Simulation summary

ordered Ga0.5Al0.5Sb (space group F-43m); DFT-LDA; formation energy -0.13 eV per atom
ordered Mg0.25Cd0.75O (space group P3m1); PBE+D3(BJ); volume 15.5 Å³ per atom
ordered SnS0.5Se0.5 (space group R-3m); PET-MAD-S 1.6 (machine-learned potential); formation energy -0.42 eV per atom
ScAlN2 (space group P3m1); DFT (PBE); lowest optical phonon at the zone centre (negative if imaginary) 202.0 cm⁻¹; mean electronic relative permittivity 5.878; long-wavelength refractive index (mean over directions) 2.424; birefringence (extraordinary less ordinary index) -0.008
rhombohedral Bi2Se3 (space group R-3m); HSE06 hybrid DFT; calculated band gap 0.56 eV; vs expt.: band gap = 0.28 eV (tetradymite type)
Ni2HfSi2 (space group I4/mmm); DFT (PBEsol); density of states within about 0.2 eV of the Fermi level 0.530 states/eV per atom
Mo3Mn3IrPt (space group Pm); DFT (PBE); density of states within about 0.2 eV of the Fermi level 1.170 states/eV per atom
SnHfO3 (space group Pm-3m); MACE-MPA-0 (machine-learned potential); formation energy -2.59 eV per atom
W4S7Te (space group Cm), +1.6% uniaxial strain along [100]; PBE+D3(BJ); hole mass (harmonic mean over directions) 0.721 m_e; energy relative to the unstrained cell 3.003 meV/atom; uniaxial stress, positive in tension 3.306 GPa
ordered Si0.5Ge0.5 (space group P-6m2), +0.8% uniaxial deformation along [11-20]; PET-OMat-S (machine-learned potential); energy relative to the unstrained cell 0.487 meV/atom; uniaxial stress, positive in tension 0.948 GPa
Si3C5, nanosheet, +1.6% in-plane biaxial strain; r2SCAN meta-GGA; energy relative to the unstrained cell 8.118 meV/atom; mean in-plane stress, positive in tension 4.473 N/m
WAlGaO6 (space group P-42_1m), biaxially strained by -0.5% in the (001) plane; DFT (PBE); volume 10.3 Å³ per atom